Computed values

- Mg6La3Zn3AsP8 (P31m, #157), closely spaced impurity pair: mBEEF (remark: doubtful: it includes the strain energy of another functional's geometry) pair interaction energy E_int (negative values indicate attraction) 0.024 eV
- Ca5LaAg4Ga2 (P4/mmm, #123), intermediate pair: DFT (r2SCAN) (remark: doubtful) pair interaction energy E_int (negative values indicate attraction) -0.040 eV
- Hg7BiO8 (P1, #1), intermediate pair: rVV10 pair interaction energy E_int (negative values indicate attraction) -0.327 eV
- Ta4Ir4Al7Pb (I4/mmm, #139), intermediate pair: MS-B86bl (remark: doubtful: it includes the strain energy of another functional's geometry) pair interaction energy E_int (negative values indicate attraction) -0.183 eV
- Ir4NbSn7 (Immm, #71), closely spaced impurity pair: optPBE-vdW (remark: doubtful: it includes the strain energy of another functional's geometry) pair interaction energy E_int (negative values indicate attraction) 0.135 eV
- Cd7BiSe8 (P-4m2, #115), long dopant–dopant distance: PET-OMat-S+D3(BJ) (machine-learned potential) (remark: doubtful: the cell, or its vacuum, may be too small for this result) pair interaction energy E_int (negative values indicate attraction) 0.540 eV
- In6Ga2P2As5Te (P3m1, #156), long dopant–dopant distance: DFT (r2SCAN) (remark: doubtful) pair interaction energy E_int (negative values indicate attraction) 0.275 eV
- SrHf14Si9 (P1, #1), long dopant–dopant distance: HISS (remark: doubtful: it includes the strain energy of another functional's geometry) pair interaction energy E_int (negative values indicate attraction) 0.939 eV
- ordered Cd1.5Zn6.5AuSe6Te3 (P1, #1), closely spaced impurity pair: hybrid DFT (HSE06) (remark: doubtful: it includes the strain energy of another functional's geometry) pair interaction energy E_int (negative values indicate attraction) -1.034 eV
- Li5PbNb2O8 (P2, #3), closely spaced impurity pair: DFT (PBEsol) (remark: doubtful: a label or description may not fit the structure that was computed) pair interaction energy E_int (negative values indicate attraction) -2.333 eV
- CdIn5Al2Sb8 (P-4, #81), intermediate pair: hybrid DFT (HSE06) (remark: doubtful: it includes the strain energy of another functional's geometry) pair interaction energy E_int (negative values indicate attraction) 0.070 eV
- Sn3Ge6Si14P (P1, #1), long dopant–dopant distance: PET-OMat-S (machine-learned potential) pair interaction energy E_int (negative values indicate attraction) 0.628 eV